Simulation summary

formula, space group, functional, remark, ΔEf [eV/atom]
Hg3MgS2Te2, "R3m, no. 160", DFT (LDA), -, -0.32
B11 TiAu, P4/nmm, LAK, -, -0.41
Al4InAs4Sb, "R3m, no. 160", DFT-PBEsol, -, -0.31
InNb3, "Cmcm, no. 63", PET-OMat-S (machine-learned potential), -, -0.01
Pd2CaRaO6, "P3m1, no. 156", DFT (LDA), doubtful: it includes the strain energy of another functional's geometry, -1.73
ZnCuTiMg, "F-43m, no. 216", SCAN, -, -0.19
Al3GaZr2, "R-3m, no. 166", DFT-PBEsol, -, -0.57
Ta2WRu, F-43m, DFT-HSE06, -, -0.13
Zr3Cu4Ge2, P-62m, DFT-r2SCAN, -, -0.53
Mg2SeTe, "R-3m, no. 166", SOGGA11, -, -1.19
Au3Rb2KCs3Cl3, "Cm, no. 8", DFT-r2SCAN, -, -1.25
SnPtPd2, "P4/mmm, no. 123", DFT-PBEsol, -, -0.51
Zn4Se2STe, "I-42m, no. 121", MACE-MPA-0+D3(BJ) (machine-learned potential), -, -0.64
Sc2AlGaN4, C2/m, SCAN, doubtful: it includes the strain energy of another functional's geometry, -1.45
KCaI3, Cmcm, mBEEF, -, -1.88
Au3GeS4, I-42m, rev-vdW-DF2, -, -0.07